Simulation summary

- Ge6Pt7Zr4 (space group Im-3m), P = 5 GPa: DFT-r2SCAN atomic volume 16 Å³/atom
- AlNaSiTe4 (space group I-4): SevenNet-l3i5 (machine-learned potential) atomic volume 35 Å³/atom